Simulation summary

Compound & Case & Theory & Remark & Result \\
\hline
interstitial H near the interface of amorphous Al2O3 on β-Ga2O3(-201) & 5.3 Å into the amorphous Al2O3 from interface 1, bonded to 1 O at charge +1, bonded to 2 Al at charge -1 & HSE & one site in one model; one charge is only metastable; this method missed its lab check & (+1/-1) charge transition level above the VBM of amorphous Al$_2$O$_3$ 3.86 eV; (+1/-1) charge transition level below the CBM of amorphous Al$_2$O$_3$ 1.58 eV \\
interstitial H atom in the vicinity of the a-Al$_2$O$_3$/a-SiO$_2$ interface & 2.5 Å from interface 2 in a-Al$_2$O$_3$, bonded to 1 O for q = +1 and to 2 Al for q = -1 & r²SCAN & one site in one model; its depth differs with its charge; the same calculation in HSE06 missed its lab check & (+1/-1) charge transition level above the VBM of amorphous Al$_2$O$_3$ 2.71 eV \\
an As vacancy near the interface of Al2O3 on cation-terminated In0.5Ga0.5As(001) & 4.8 Å into the In0.5Ga0.5As from interface 2, the lower cation-terminated (001) face of In0.5Ga0.5As against Al2O3, at a site bonded to 2 Ga + 2 In & HSE & one site in one model; a metastable level; this method missed its lab check & (0/-1) charge transition level above the VBM of amorphous Al$_2$O$_3$ 2.42 eV; (0/-1) charge transition level below the CBM of amorphous Al$_2$O$_3$ 3.02 eV \\
O vacancy near the amorphous Al$_2$O$_3$/amorphous InGaZn$_4$O$_7$ interface & distance to interface 2 = 0.4 Å, in a-Al$_2$O$_3$, nearest neighbors 2 × Al, 1 × In & HSE & one site in one model; one charge is only metastable; a nearby site is lower; a lower state of another sort isn't counted; includes a wider rearrangement of the stack; not converged with the cell's size; an unsure charge correction; a lower structure may be missing; this method missed its lab check & (+2/0) charge transition level above the VBM of amorphous Al$_2$O$_3$ 3.15 eV; (+2/0) charge transition level below the CBM of amorphous Al$_2$O$_3$ 2.29 eV \\